First-principles data

When CH3O adsorbed on Ru(10-15) precovered with 2.2 tmm per nm² (1.35 nm² cell, tmm: trimethylenemethane) is calculated with rev-vdW-DF2 (remark: the layer rearranges into a lower form than its reference; the search may have missed a lower arrangement of the layer), the shortest bond from adsorbate O to surface Ru is 2.07 Å, the C-H bond length within the adsorbate is 1.10 Å and the C-O bond length within the adsorbate is 1.43 Å.